{"compound": "bare NiSi (010) substrate (Pnma axes, b < a, c)", "system": "surface Si atom (bonded to 4 Ni and Si, and to O of the adsorbate; level with the adsorbate-free surface's top heavy atom) beside intact adsorbed WOCl4, coverage 0.89 per nm²", "method": "r2SCAN+rVV10", "remark": "the thin slab distorts; the surface is metastable, as it has a lower form; at best metastable, as a reacted form is lower", "smallest bonded Si–Ni distance [Å]": 2.24, "largest bond length d(Si–Ni) [Å]": 2.44, "Si-Si bond distance [Å]": 2.43, "Si(surface)-O(adsorbate) bond distance [Å]": 1.68}